the study of adsorption in HSE06 (starting from r2SCAN's structures) run on (0 1 0)-oriented monoclinic Ag2ZnSiO4 surface (Pc, monoclinic) finished: HSE06 adsorption energy of CO = -0.50 eV
r2SCAN run on triclinic Rb8Li8Mg7TiO16 (P1, triclinic) finished: volumetric mass density = 3.47 g/cm^3, ΔE vs. competing phases = 135 meV per atom, cohesive energy = 4.10 eV/atom